{"compound": "Cd6S5Se", "space_group": "C222, no. 21", "system": "neutral cadmium vacancy (V_Cd) (next to 4 S), 24 atoms per supercell", "method": "MGGAC", "remark": "doubtful: the moment doesn't fit the electron count, so bands are partly filled on this k-mesh", "net magnetic moment of the simulation cell (spin only) [μB]": 1.778, "max. atomic spin moment m_s [μB]": 0.235}